Calculated properties

interstitial C at the coincidence interface of Si-terminated CoSi2(111) with β-Si3N4(0001), one solute atom per 0.49 nm², matched at 4:1 surface cells, rotated by 0°, Si3N4 strained by -1.2% and -1.2% / r2SCAN (remark: not checked against measurements; an idealized interface, with no sites tried inside the Si3N4; it's nearly two separate defects in one place; depends on the coverage, as the cell is narrow; the fracture surfaces are metastable) / free-surface segregation energy from its most stable form, which pushes one Co off its site into an interstice, in bulk CoSi2 (negative if bound) (solute on the CoSi2 fracture surface): -0.61 eV